DFT results

An O atom (bonded to 1 Ga and 2 Zn; 3.04 Å from the defect) at interstitial H (charge +1; as a hydroxyl; nearest metals Zn at 2.2 Å, Zn at 2.4 Å, Ga at 2.4 Å, Zn at 2.5 Å and Zn at 2.5 Å) in amorphous In-Ga-Zn oxide (In:Ga:Zn = 1:3:2) was studied in HSE06 on r2SCAN geometries (remark: such values missed their lab check; a learned potential made the glass), where its ¹⁷O quadrupolar coupling constant C_Q equals 5.70 MHz. An O atom (bonded to 1 In and 2 Ga; 3.30 Å from the defect) at an O vacancy (charge 0; the missing O was bonded to 2 In and 1 Ga; nearest metals Ga at 1.6 Å, In at 1.8 Å, In at 2.4 Å, Ga at 3.3 Å and Zn at 3.4 Å) in a-InGaZnO₄ obtained at a quenching rate of 3 K ps⁻¹ was studied in LAK on r2SCAN geometries (remark: such values missed their lab check; a learned potential made the glass), where its ¹⁷O quadrupolar coupling constant C_Q equals 5.64 MHz. Within r2SCAN, an O atom (bonded to 1 In and 2 Ga at 1.91 to 2.13 Å) in amorphous In-Ga-Zn oxide (In:Ga:Zn = 2:3:1) (defect-free, quenched sample 1) (remark: such values missed their lab check; a learned potential made the glass) is found to have a ¹⁷O quadrupolar coupling constant C_Q of 5.42 MHz and a η (EFG) of 0.73. An O atom (bonded to 2 In, 1 Ga and 1 Zn; 3.07 Å from the defect) at an O vacancy holding one H (charge -1; as H on metal; the missing O was bonded to 2 In, 1 Ga and 1 Zn; nearest metals In at 1.8 Å, In at 1.9 Å, In at 2.7 Å, In at 3.3 Å and Ga at 3.6 Å) in amorphous mixed oxide of indium, gallium and zinc in the atomic proportions 5:1:3 was studied in r2SCAN (remark: such values missed their lab check; a learned potential made the glass; it may ionize in a larger cell; metals trap two of the electrons, and in HSE06 such forms are almost never as stable as charge +1), where its ¹⁷O quadrupolar coupling constant C_Q equals -3.50 MHz and its η (EFG) equals 0.56. Within r2SCAN, an O atom (bonded to 3 In and 1 Zn; to 3 In without the defect; 2.83 Å from the defect) at interstitial H (charge -1; as H on metal; nearest metals Zn at 1.8 Å, In at 1.8 Å, Ga at 2.3 Å, Zn at 2.6 Å and In at 3.5 Å) in amorphous mixed oxide of indium, gallium and zinc in the atomic proportions 3:1:2 (remark: such values missed their lab check; a learned potential made the glass; usually not the lowest form at this charge; the sign means little, as η is near 1) is found to have a ¹⁷O quadrupolar coupling constant C_Q of -3.52 MHz and a η (EFG) of 0.97. An O atom (bonded to 4 In; 3.52 Å from the defect) at interstitial H (charge +1; as a hydroxyl; nearest metals In at 2.7 Å, In at 2.7 Å, In at 2.8 Å, In at 3.1 Å and In at 3.3 Å) in In₂O₃ (amorphous) was studied in r2SCAN (remark: such values missed their lab check; a learned potential made the glass; includes a lasting rearrangement of the glass), where its ¹⁷O quadrupolar coupling constant C_Q equals -2.41 MHz and its η (EFG) equals 0.55. Within LAK on r2SCAN geometries, an O atom (bonded to 3 In and 1 Zn; 3.90 Å from the defect) at an O vacancy holding two H (charge 0; as two H on metals; the missing O was bonded to 4 In and 1 Zn; nearest metals Zn at 1.7 Å, In at 2.4 Å, In at 2.6 Å, In at 2.7 Å and In at 2.7 Å) in a-InZnO (In:Zn = 5:1) (remark: such values missed their lab check; a learned potential made the glass) is found to have a ¹⁷O quadrupolar coupling constant C_Q of -2.99 MHz. Within LAK on r2SCAN geometries, an O atom (bonded to 2 Ga and 1 Zn; 3.21 Å from the defect) at interstitial H (charge +1; as a hydroxyl; nearest metals Ga at 2.4 Å, Ga at 2.4 Å, Ga at 2.9 Å, Ga at 3.1 Å and Ga at 3.7 Å) in a-GaZnO (Ga:Zn = 1:1) (remark: such values missed their lab check; a learned potential made the glass) is found to have a ¹⁷O quadrupolar coupling constant C_Q of 5.76 MHz. Within r2SCAN, an O atom (bonded to 3 In and 1 Zn at 2.03 to 2.29 Å) in amorphous mixed oxide of indium, gallium and zinc in the atomic proportions 5:1:6 (defect-free, quenched sample 1) (remark: such values missed their lab check; a learned potential made the glass) is found to have a ¹⁷O quadrupolar coupling constant C_Q of 3.41 MHz and a η (EFG) of 0.68. Within LAK on r2SCAN geometries, an O atom (bonded to 1 Ga and 2 Zn; 2.70 Å from the defect) at interstitial H (charge -1; as H on metal; nearest metals Zn at 1.7 Å, Zn at 2.0 Å, Zn at 2.2 Å, Zn at 3.0 Å and Ga at 3.2 Å) in amorphous Ga-Zn oxide (Ga:Zn = 1:5) (remark: such values missed their lab check; a learned potential made the glass; usually not the lowest form at this charge) is found to have a ¹⁷O quadrupolar coupling constant C_Q of 4.45 MHz. An O atom (bonded to 1 In and 3 Zn at 2.01 to 2.15 Å) in a-InZnO (In:Zn = 1:5) (defect-free, quenched sample 2) was studied in LAK on r2SCAN geometries (remark: such values missed their lab check; a learned potential made the glass), where its ¹⁷O quadrupolar coupling constant C_Q equals -1.34 MHz. An O atom (bonded to 3 In and 1 Ga at 1.87 to 2.30 Å) in a-InGaO (In:Ga = 1:1) (defect-free, quenched sample 1) was studied in LAK on r2SCAN geometries (remark: such values missed their lab check; a learned potential made the glass), where its ¹⁷O quadrupolar coupling constant C_Q equals -1.68 MHz. Within HSE06 on r2SCAN geometries, an O atom (bonded to 3 In and 1 Ga at 1.88 to 2.35 Å) in amorphous mixed oxide of indium, gallium and zinc in the atomic proportions 3:2:1 (defect-free, quenched sample 1) (remark: such values missed their lab check; a learned potential made the glass) is found to have a ¹⁷O quadrupolar coupling constant C_Q of 1.75 MHz. An O atom (bonded to 4 In; 3.11 Å from the defect) at interstitial H (charge -1; as a hydroxyl; nearest metals In at 2.6 Å, Zn at 2.7 Å, In at 2.8 Å, Zn at 2.8 Å and Zn at 2.9 Å) in amorphous In-Zn oxide (In:Zn = 1:2) was studied in HSE06 on r2SCAN geometries (remark: such values missed their lab check; a learned potential made the glass; metals trap two of the electrons, and in HSE06 such forms are almost never as stable as charge +1; includes a lasting rearrangement of the glass), where its ¹⁷O quadrupolar coupling constant C_Q equals -2.13 MHz. An O atom (bonded to 3 Ga; to 4 Ga without the defect; 1.92 Å from the defect) at an O vacancy (charge 0; the missing O was bonded to 3 Ga; nearest metals Ga at 1.2 Å, Ga at 1.9 Å, Ga at 2.5 Å, Ga at 3.3 Å and Ga at 3.4 Å) in Ga₂O₃ (amorphous) was studied in LAK on r2SCAN geometries (remark: such values missed their lab check; a learned potential made the glass; includes a lasting rearrangement of the glass), where its ¹⁷O quadrupolar coupling constant C_Q equals 5.08 MHz. An O atom (bonded to 1 In and 3 Zn; 2.83 Å from the defect) at an O vacancy (charge 0; the missing O was bonded to 1 In, 1 Ga and 1 Zn; nearest metals Ga at 1.5 Å, In at 1.7 Å, Zn at 2.3 Å, In at 3.2 Å and Zn at 3.4 Å) in amorphous mixed oxide of indium, gallium and zinc in the atomic proportions 4:2:3 was studied in r2SCAN (remark: such values missed their lab check; a learned potential made the glass), where its ¹⁷O quadrupolar coupling constant C_Q equals -1.69 MHz and its η (EFG) equals 0.65.